| Crystal | Symmetry | Case | Theory | Density of states within about 0.2 eV of the Fermi level [states/eV per atom] |
|---|---|---|---|---|
| Nb3MoCrN5 | P3m1 | at 9 GPa | LDA | 0.432 |
| HfCo2Si | P4/mmm | - | PBE | 0.685 |